alpha-quartz silica (No. 154), N–B complex (N_{O}–B_{Si}), charge 0, spin 1, about C1 symmetry, nucleus: O with 1 B at 1.42 Å and 1 Si at 1.59 Å, 2.45 Å from the atom with the most spin by HSE06 (remark: the ground state is unsure; HSE06, which gave the structure, may spread the hole too far) → isotropic part of the ¹⁷O hyperfine tensor -0.79 MHz, anisotropic part b of the ¹⁷O hyperfine interaction (A∥ = a_iso + 2b) -3.04 MHz, ¹⁷O quadrupolar coupling constant C_Q -6.39 MHz, η 0.28, Voronoi atomic spin population ρ 0.033 electrons, N_s↑ − N_s↓ in the atom's PAW sphere 0.001 electrons